Simulation summary

[r²SCAN+D3(BJ)] Ca2SCl2 (P-3m1) (remark: doubtful): directional harmonic mean hole mass ⟨1/mh*⟩⁻¹ = 1.026 m_e
[DFT (PBEsol)] ScZr4Cu (P4/mmm), (110) surface, 8.9 Å film: work function = 3.7 eV